{"compound": "AuNiSb(110)", "space_group": "F-43m", "system": "film thickness 4.2 Å", "method": "hybrid DFT (HSE06)", "remark": "doubtful: it includes the strain energy of another functional's geometry", "surface energy [J m⁻²]": 0.93}
{"compound": "TaP", "space_group": "I4₁md", "system": "phosphorus-site arsenic, 1 of 18 replaced", "method": "hybrid DFT (HSE06)", "calculated ε(lowest unoccupied) − ε(highest occupied) [eV]": 0.000}